Simulation summary

Q: What does DFT-HSE06 give for the (11-20) rhombohedral Mg3TiRh4 surface (space group R-3m) (8.7-Å-thick slab) (remark: doubtful: it includes the strain energy of another functional's geometry)?
A: The surface energy is 1.8 J/m².